Computed values

At the rev-vdW-DF2//r2SCAN+rVV10 level, the etch step (*Si)GeH2F + HF(g) → *SiH + GeH2F2(g) (HF breaking the last Ge-Si back bond) on Si(111), with one H on each top Si atom (1.15 nm² cell) (remark: not checked against measurements) shows an E_ads of the reactant prior to reaction (more negative = stronger binding) of -0.38 eV, a reaction energy from the separated reactants to the separated products of -0.14 eV, a reaction energy from the separated reactants to the adsorbed products, before desorption of -0.25 eV and an energy change on desorption of the gaseous product of 0.11 eV.

At the HSE06-D3(BJ)//r2SCAN+rVV10 level, the etch step (*N)SiF3 + H(g) → *N• + SiHF3(g) (H• breaking the last Si-N back bond, from the Si side; once the site has reacted with 2 HF) on non-crystalline Si3N4 with areal densities of 4.3 fluorine atoms/nm² and 4.3 NH groups/nm² (at a site with one Si that starts bonded to F at 1.57, F at 1.58, F at 1.58 and N at 1.67 Å, whose 1.67 Å bond breaks, 1.16 nm² cell) (remark: not checked against measurements; one patch of a glass that a learned potential made; one site of one small amorphous model; the surface is metastable, as it has a lower form) shows an E_ads = E(surface + reactant) − E(surface) − E(reactant) of -0.02 eV.

According to RPBE//r2SCAN+rVV10, the reaction O-H* + Sn(NMe2)4 → O-Sn(NMe2)3* + HNMe2 (first ligand exchange) on monoclinic HfO2(-111) with hydroxyl coverages of 2.3 OH/nm² (terminal) and 2.3 OH/nm² (bridging) (1.31 nm² cell) (remark: not checked against measurements) has an adsorption energy before reaction, E(adsorbed) − E(separated) of 1.16 eV, a reaction energy from separated reactants to separated products of 0.11 eV, a reaction energy ΔE, separated reactants → separated products, at the most favorable site found of -0.65 eV, a reaction energy from separated reactants to adsorbed products, before desorption of 0.51 eV and a ΔE_des of the gaseous product of -0.41 eV.

At the r2SCAN+rVV10 level, the reaction O-H* + SiMe3(NMe2) → O-SiMe3* + HNMe2 (first ligand exchange) on Si0.5Ge0.5(100), with OH on each dimer's Si and H on its Ge, on alternate sides of the row (1.22 nm² cell) (remark: not checked against measurements; one random arrangement of the alloy) shows an adsorption energy before reaction, E(adsorbed) − E(separated) of -0.83 eV, a reaction energy from separated reactants to separated products of -1.01 eV, a reaction energy ΔE, separated reactants → separated products, at the most favorable site found of -1.09 eV, a reaction energy from separated reactants to adsorbed products, before desorption of -1.34 eV and a ΔE_des of the gaseous product of 0.32 eV.